DFT results

Within RPBE, a 5-atom Mn cluster on Ti(0001) (lowest form found, unreacted with the surface) (remark: the same calculation in r2SCAN+rVV10 missed its lab check; a larger cell may hold a lower, longer shape; rests on an intact structure that is metastable against reacting with the surface; the slab's magnetism may be an artefact) is found to have a detachment energy of one atom to an isolated adatom of 0.16 eV and a fragmentation energy, N → 3 + 2 atoms, both fragments adsorbed of 0.10 eV.
Within PBEsol ΔSCF on HSE06 geometries, a Hf atom (bonded to 5 O at 1.93 to 2.13 Å; 2.1 Å from the defect's centre; 1.5 Å into the amorphous HfO2 from the interface) at an O vacancy (charge 0; 0.5 Å into the amorphous In3GaZn2O8 from the interface) in a stack of bilayer of a-HfO2 on top of a-In3GaZn2O8 (remark: atoms' shifts narrowly missed their lab check; one small model of the interface; the frozen core made Hf's shifts 21% too large in test molecules) is found to have a ΔBE(Hf 4f) vs. the interior mean of defect-free amorphous HfO2 of -0.20 eV, an initial-state contribution to the Hf 4f core-level shift relative to the mean line position inside defect-free amorphous HfO2 of -0.14 eV and a ΔBE(Hf 4f), final-state component, w.r.t. avg. BE inside defect-free a-HfO2 of -0.06 eV.
Within r2SCAN+rVV10, a W atom (in Cl4W; bonded to 4 Cl, and to 4 Ta of the surface) of the adsorbed product of the step WCl5 → WCl4* + Cl* on bare Ta(110) (coverage 0.81 per nm²) (remark: the product may have lower forms) is found to have a min. W-Cl bond distance of 2.47 Å, a largest bonded W–Cl distance of 2.53 Å, a smallest r(W–Ta) to a substrate atom of 2.59 Å, a longest W–Ta(surf) bond length of 3.00 Å and a height h above the top non-H atom of the adsorbate-free slab of 1.9 Å.
Within HSE06 ΔSCF on r2SCAN+rVV10 geometries, an Al atom (in AlCl2; bonded to 2 Cl, and to 2 O of the surface) of reacted AlCl3 (split into AlCl2 (on O) and CH3Cl (with CH3 from the slab, with no bond to the surface)) on low-cristobalite SiO2(101) covered with OCH3 at an areal density of 4.9 nm⁻² (at a coverage of 0.61/nm²) (remark: not checked against measurements; other products may be lower) is found to have an Al 2p3/2 binding energy shift relative to Al bonded to 3 Cl in gas-phase AlCl3 of -2.88 eV.
Within r²SCAN, NbAl3 (I4/mmm) (D022 structure, in tension along [111], other stresses relaxed) (remark: not checked against measurements; in r2SCAN an instability sets in before the peak) is found to have an engineering strain at the peak of the tensile stress–strain curve of 20 %.
N on O's site next to a vacancy of Zn in wurtzite ZnO (P63mc) (net spin 1 μB at charge +2 and 2 μB at charge +1) was studied in HSE (remark: one charge is never the lowest (negative U); the same atoms are lower as another defect; it has rearranged away from the named sites; from an extrapolated curve; such values missed their lab check), where its relaxation energy in charge state +2, from the equilibrium geometry of charge state +1 equals 2.11 eV and its relaxation energy in charge state +1, from the equilibrium geometry of charge state +2 equals 3.05 eV.
An S atom (bonded to 2 H, and to Zr of the surface; donating an H bond to O) of intact adsorbed H2S on bare monoclinic ZrO2(-111) (coverage 0.75 per nm²) was studied in r2SCAN ΔSCF on r2SCAN+rVV10 geometries (remark: its lab check passed, but had no case like this; at best metastable, as a reacted form is lower), where its EB(S 2p3/2) (adsorbate-free surface E_vac = 0, calibrated to one experimental line) equals 168.76 eV.
Within r2SCAN on HSE06 geometries, substitutional Os on the Al site (OsAl) in AlN (aluminium nitride) (charge 0, spin 1/2, about Cs symmetry, nucleus: N with 3 Al at 1.85 to 1.88 Å and 1 Os at 2.04 Å, 2.04 Å from the atom with the most spin, mean of 2 alike) is found to have a ¹⁴N quadrupole coupling constant e²qQ/h of 1.95 MHz and an atomic spin population (Voronoi partitioning) of 0.086 electrons.
Within GGA-PBEsol, In-doped zinc-blende ZnO (8.33% of cation sites) with 4.17% compensating cation vacancies (relaxed lattice parameters and positions (zero stress), one Zn42In4O48 SQS, no configurational averaging) (remark: not checked against measurements) is found to have an a-axis length of 4.564 Å.
Within r2SCAN+rVV10, the etch step (*Si)SiF3 + *Ge-F → *Si-*Ge + SiF4(g), where the two that stay were already bonded before the step (SiF4 leaving, with a neighbour's F; once the site has reacted with 2 F2) on (100)-oriented Si0.5Ge0.5 with a 2×1 surface whose dimer atoms each carry one F (initial-state bond distances at the Si site: 1.56, 1.58 and 1.60 Å to F, 2.33 Å to another Si, with the 2.33 Å bond breaking, surface cell of 1.22 nm²) (remark: its k-points omit Γ, so the gap may be too wide; may include the relief of strain in an etched pit; one random arrangement of the alloy) is found to have a computed band gap Eg of the thin slab after reaction (surface states included, any gas-phase product removed) of 1.22 eV.
the reaction AlBr* + H* → Al* + HBr* on Al-terminated D023-ZrAl3(110) was studied in RPBE//rev-vdW-DF2 (remark: this method puts whole depositions too far uphill), where its reaction energy for separately adsorbed reactants and products equals 1.51 eV.
tin on the Al sublattice at the Σ3 (111)[1-10] symmetric tilt grain boundary in RuAl with the CsCl structure (1.62 at/nm² of solute) was studied in r2SCAN + Landauer transport (remark: this method missed its lab check on pure metals' clean boundaries; may not be converged), where its solute-induced increase in specific grain boundary resistance equals -0.19 fΩ m², its specific resistance equals 1.31 fΩ m², its electron reflection coefficient R (mean) equals 64.6 % and its conductance per area from the Landauer formula equals 0.4915 ×10¹⁵ S/m².